Simulation summary

Compound & Space group & System & Functional & Remark & Result \\
\hline
monoclinic HfO2 & - & C_O–Ta_Hf pair, in its lowest form at each charge & HSE06 & the supercell may bias an open shell's anisotropy; not checked against measurements & ΔE_f (q = -2, E_F = E_VBM) at a hydrostatic volume change ΔV/V_0 = -1.5% 132 meV; ΔE_f (q = -2, E_F = E_VBM) at a hydrostatic volume change ΔV/V_0 = +1.5% -85 meV; formation enthalpy change of the defect in charge state -2 with -2% equibiaxial strain in the (001) plane, Fermi energy at the valence-band edge 270 meV; formation enthalpy change of the defect in charge state -2 with +2% equibiaxial strain in the (001) plane, Fermi energy at the valence-band edge -186 meV; formation energy change ΔE_form at the VBM for defect charge -2 (uniaxial stress ∥ [100], -1% strain) 117 meV; formation energy change ΔE_form at the VBM for defect charge -2 (uniaxial stress ∥ [100], +1% strain) -111 meV \\
β-Si3N4 (0001) surface without adsorbates & - & Cl atom (in Cl2Si; bonded to Si, and to Si of the surface) of the adsorbed product of the step SiCl3* → SiCl2* + Cl* (earlier: Si2Cl6 dissociates at its bond to SiCl3; SiCl3 = trichlorosilyl), coverage 0.67 per nm² & r2SCAN+rVV10 & the surface is metastable, as it has a lower form; the product may have lower forms & d_Cl-Si 2.31 angstrom; adsorbate–surface Cl–Si bond length 2.17 angstrom; z coordinate relative to the highest non-hydrogen atom of the slab without adsorbate 1.5 angstrom \\
α-cristobalite SiO2(101) with single silanols (one OH per surface Si) at 4.9 per nm² & - & reaction O-Mn(EtCp)* + NH3 → O-Mn(NH2)* + EtCpH (co-reactant's ligand exchange; following O-H* + Mn(EtCp)2 → O-Mn(EtCp)* + EtCpH; the grafted Mn is bonded to one O and one OH of the surface), 1.63 nm² cell & r2SCAN+rVV10 & - & d(H–C) at the TS (bond formed) 1.32 angstrom; d(Mn–N) at the TS (bond formed) 2.06 angstrom; d(N–H) at the TS (bond cleaved) 1.47 angstrom; length of the shortest of 5 scissile Mn–C bonds in the TS geometry 2.39 angstrom; TS bond length r(Mn–C), longest of 5 bonds broken in the reaction 3.38 angstrom; lower bound on the imaginary frequency of the transition state 966 cm-1 \\
hydroxyl-covered α-Al2O3(0001) surface bearing 15.3 bridging OH groups nm⁻² & - & reaction O-AlMe(OiPr)* + O3 → O-AlMe(OCMe2-OOOH)* (oxidant's insertion; following O-H* + AlMe2(OiPr) → O-AlMe(OiPr)* + CH4; the grafted Al is bonded to one O and one OH of the surface), 1.37 nm² cell & r2SCAN+rVV10 & not checked against measurements; a barrierless path may exist; a higher saddle may lie on the way; a lower path may exist; a spin crossing wasn't calculated; an electron probably moves on adsorption; its electronic state is in doubt; one determinant describes ozone poorly; the surface has already gained unpaired spins & activation barrier from the adsorbed state 0.90 eV \\
N-modified Mo(110) (7.2 N nm⁻² added to the bare surface) & - & recoil ejection of MoN from the surface, kick along the outward normal to the group MoN as a whole with ligands that it shared with its neighbours, which has 10 Mo-Mo, 1 Mo-N and 2 N-Mo bonds to the surface and whose Mo lies 1.01 Å below the highest atom, 0.84 nm² cell at 0 K & r²SCAN & - & ⟨d(Mo-Mo)⟩ to the surface before the kick 2.94 angstrom; initial length of the Mo–N bond to the surface 1.97 angstrom; pre-kick mean N-Mo bond length to the surface 1.98 angstrom; Mo–N distance inside the group before the recoil kick 1.94 angstrom; summed Bader atomic charges of the moiety before the momentum kick -0.37 e; net atomic charge from Bader analysis of the Mo atom about to be kicked 0.72 e \\
C & Fd-3m & Pt on C's site, charge -1, spin 3/2, about Td symmetry & PBEsol on HSE06 geometries & - & total spin-up minus spin-down population of the C atoms 2.19 electrons; total spin-up minus spin-down population of the Pt atoms 0.81 electrons \\
amorphous indium gallium zinc oxide with an atomic ratio of In:Ga:Zn = 1:4:1 & - & O atom (bonded to 2 In and 1 Ga; 2.29 Å from the defect) at interstitial H (charge -1; as a hydroxyl; nearest metals Ga at 2.5 Å, Ga at 2.7 Å, In at 2.7 Å, In at 2.7 Å and Zn at 2.8 Å) & r²SCAN & not checked against measurements; a learned potential made the glass; metals trap two of the electrons, and in HSE06 such forms are almost never as stable as charge +1; includes a lasting rearrangement of the glass; without the cell's charged background, about 0.2 eV higher per unit of positive charge; with the core hole its sign may differ & initial-state O 1s core-level shift (CLS) from the mean O binding energy in the defect-free film -0.28 eV; initial-state ΔBE(O 1s) vs. the same atom without the defect -0.40 eV \\
hydrogen-terminated germanium (111) with one Ge-H bond per top-layer atom & - & etch step (*Ge)SiH(OH)2 + H2O(g) → *GeH + SiH(OH)3(g) (H2O breaking the last Si-Ge back bond), 1.25 nm² cell & transition-state theory on rev-vdW-DF2//r2SCAN+rVV10 & r2SCAN+rVV10 missed its lab check on barriers & log10 of the reaction rate per free site in s⁻¹ from the gas phase at 1 Torr and 25 °C -9.6; log10 of the reaction rate per free site in s⁻¹ from the gas phase at 1 Torr and 250 °C -4.6; log10 of the reaction rate per free site in s⁻¹ from the gas phase at 1 Torr and 600 °C -1.8; log10(k/s⁻¹) for barrier crossing from the adsorbed state at 25 °C -5.1; log10(k/s⁻¹) for barrier crossing from the adsorbed state at 250 °C 2.3; log10(k/s⁻¹) for barrier crossing from the adsorbed state at 600 °C 6.2 \\
4H-SiC & - & Ga_Si–O_C pair, 4H polytype, charge -1, on the C site with 4 Si at 1.89 Å and the Si site with 4 C at 1.89 to 1.90 Å, atom: O with 2 Si at 1.67 to 1.68 Å and 1 Ga at 2.25 Å, part of the defect & r²SCAN & - & ground-state partial charge on oxygen from Bader analysis -1.67 e \\
amorphous Ga-Zn oxide (Ga:Zn = 1:1) & - & Ga atom (bonded to 4 O at 1.82 to 1.90 Å) (the higher in coupling of 2 such), defect-free, quenched sample 7 & HSE06 on r2SCAN geometries & such values missed their lab check; a learned potential made the glass & NQCC C_Q for Ga-71 24.0 MHz \\
H interstitial in amorphous In-La-O (In:La = 5:1) & - & mean over sites & HISS + transition-state theory with r2SCAN prefactors & a learned potential made the glass; not checked against measurements & order of magnitude (log10) of the per-second rate at which the proton moves to another O by its lowest-barrier hop at 100 °C, charge state +1 4.2; order of magnitude (log10) of the per-second rate at which the proton moves to another O by its lowest-barrier hop at 250 °C, charge state +1 6.7; order of magnitude (log10) of the per-second rate at which the proton moves to another O by its lowest-barrier hop at 400 °C, charge state +1 8.1 \\
bare wurtzite ZnO(10-10) & - & ligand transfer O* + POCl3 → O-POCl2* + Cl*, which hands Cl to a top Zn atom (originally bonded to 3 O), 1.34 nm² cell & r2SCAN+rVV10 & - & length of the Cl–Zn bond formed in the reaction, in the product geometry 2.26 angstrom; length of the P–O bond formed in the reaction, in the product geometry 1.53 angstrom \\
amorphous carbon hydrogenated to 36 at.% H (model composition C96H54) & - & reaction C=C + NH3 → C(NH2)-CH of one molecule with one C=C bond, at one 1.35 Å bond picked for a low transition state and for a low product, with the attacked C bonded to 1 H and 2 C, and the double bond's other C to 1 H and 2 C at angles of 118° and 126° to the bond & PBE0-D3(BJ) on r2SCAN+rVV10 geometries & the glass is a bond-switching model & computed Γ-point band gap of the cell before the molecule is introduced 3.52 eV; computed reactant-state energy gap of the cell at the Gamma point (molecule alongside) 3.50 eV; computed transition-state band gap at Γ 2.81 eV; computed Γ-point band gap of the product supercell 3.50 eV \\
In diffusion along the (10-11)[1-210] symmetric tilt grain boundary in hcp Ru & - & - & PBEsol & the same calculation in r2SCAN missed its lab check & energy of the segregated solute minus that at its most stable site in bulk Ru -0.35 eV \\
bare amorphous InGaZnO4 & - & C atom (in C6H18N3Ti; bonded to 3 H and N; one of 6 alike) of reacted Ti(NMe2)4 (split into C6H18N3Ti (on O and Zn) and C2H6N (on Ga)), coverage 0.86 per nm² & HSE06 ΔSCF on r2SCAN+rVV10 geometries & not checked against measurements; one small patch, and a learned potential made the glass; other products may be lower & core-level C 1s binding-energy shift relative to C bonded to 3 H and N in gaseous Ti(NMe2)4, a mean over 8 such atoms 1.07 eV \\
CH3CHOH on acac-precovered Ir(111) (3.1 acac/nm²) & - & 1.61 nm² cell, acac: acetylacetonate & optB88-vdW//rev-vdW-DF2 & the same calculation in rev-vdW-DF2 missed its lab check on clean surfaces; the layer rearranges into a higher form than its reference, and a lower one may exist; the layer has a lower arrangement that the search missed; the search may have missed a lower arrangement of the layer & formation energy (gas-phase references: CH4, H2O, H2) 1.88 eV \\